Calculated properties

Within PBEsol+D3(BJ), rhombohedral CsLi₂Sb (R3̄m) is found to have a volume of 29 Å³ per atom.

trigonal ordered Al₀.₂₅Ga₀.₇₅P₀.₅As₀.₅ (P3m1) (pressure: 4 GPa) was studied in DFT (PBEsol), where its volume equals 20 Å³ per atom.

Sr2Ru (Fm-3m) was studied in BLYP, where its volume equals 32 Å³ per atom.

trigonal Ti₅W₄ (P3̄m1) was studied in HISS, where its volume equals 16 Å³ per atom.

rhombohedral ordered Ge₀.₅Si₃.₅C (R3m) was studied in DFT (PBEsol), where its volume equals 16 Å³ per atom.

Within DFT (PBEsol), RbBeAs (P-6m2) is found to have a volume of 24 Å³ per atom.

InAl3AsSb3 (R3m) was studied in CAM-B3LYP+SOC, where its volume equals 29 Å³ per atom.

AlPt (P4/mmm) was studied in DFT (r2SCAN), where its volume equals 14 Å³ per atom.